Calculated properties

ScGaAl2N4 (P-42m), -4.5% uniaxial strain along [001], other dimensions held
functional: AM05
calculated Eg: 3.1 eV

PtTeSe (P3m1)
functional: DFT-r2SCAN
average volume per atom: 24 Å^3/atom

monoclinic Ta4GeSn3 (Cm, no. 8)
functional: DFT-PBEsol
remark: without LO-TO splitting
maximum zone-center phonon frequency (no LO-TO splitting): 207 cm^-1

Ru2Co2Ni (P2/m), -2% biaxial strain in the (001) plane
functional: rev-vdW-DF2
D(E) averaged from about 0.2 eV below to about 0.2 eV above EF: 1.288 states/eV per atom
spin polarisation in the vicinity of the Fermi level: -26.87 %
largest single-site spin moment (m_max): 1.690 μ_B